Calculated properties

compound & system & functional & remark & ionization energy [eV] \\
\hline
WTe$_2$ (tungsten(IV) telluride) & sheet, +3% uniaxial strain along a shortest lattice vector & DFT-PBEsol & - & 4.8 \\
ordered W$_{0.5}$Mo$_{0.5}$Se$_2$ & sheet, +1.5% uniaxial strain along a shortest lattice vector & DFT-HSE06 & - & 5.6 \\
HfO$_2$ (hafnium(IV) oxide) & sheet & DFT (LDA) & - & 8.2 \\
LuYCl$_6$ & sheet, +1.5% biaxial strain in its plane & DFT-PBEsol & - & 8.3 \\
Bi$_2$PbTe$_4$ & sheet & vdW-DF2 & - & 5.7 \\
GaSe (gallium monoselenide) & sheet & DFT-PBEsol & - & 5.9 \\
InS (indium(II) sulfide) & sheet, +0.8% biaxial strain in its plane & DFT-PBEsol & - & 6.4 \\
GeS (germanium(II) sulfide) & sheet, on the lattice of GeSe & DFT-PBE & - & 5.2 \\
ordered As$_2$Se$_{1.5}$S$_{1.5}$ & sheet & DFT-PBE & doubtful & 5.6 \\
ordered GeTe$_{0.75}$S$_{0.25}$ & sheet & DFT-PBE & - & 4.3 \\
SnSSe & sheet & HSE06@PBE & - & 6.6 \\
ZrHfSiGeTe$_8$ & sheet & optB88-vdW & - & 4.3 \\
SnGeSe2 & sheet, +4.8% biaxial strain in its plane & LAK & doubtful & 5.4 \\
BiSb3Se2Te4 & sheet, +0.5% biaxial strain in its plane & PBE+D3(BJ) & - & 5.1 \\
SnS$_2$ (stannic sulfide) & sheet, -0.8% uniaxial strain along a shortest lattice vector & HSE06@PBE & - & 7.3 \\
ordered In$_{0.75}$Ga$_{0.25}$Te & sheet & r2SCAN+D3(BJ) & - & 5.7 \\
ordered MoSe$_{0.5}$S$_{1.5}$ & sheet & DFT-PBEsol & doubtful & 5.5 \\
GeTe (germanium(II) telluride) & sheet & HSE06@PBE & - & 4.1 \\
Bi$_2$SeTe$_2$ & sheet, -1% uniaxial strain in its plane, at right angles to a shortest lattice vector & DFT-r2SCAN & doubtful: the k-points may have missed a band edge, or a crossing of bands & 6.2 \\
MoSe$_2$ (molybdenum(IV) selenide) & sheet, +0.5% biaxial strain in its plane & DFT-PBEsol & - & 5.4 \\
SnZrS$_4$ & sheet & DFT-r2SCAN & - & 6.8 \\
ordered Ge$_{0.5}$Sn$_{0.5}$Se$_2$ & sheet, +1.6% biaxial strain in its plane & DFT-r2SCAN & - & 6.3 \\
HfSTe & sheet, -1% biaxial strain in its plane & DFT-r2SCAN & - & 4.8 \\
Sb$_2$SeTe$_2$ & sheet & DFT (LDA) & doubtful & 5.7 \\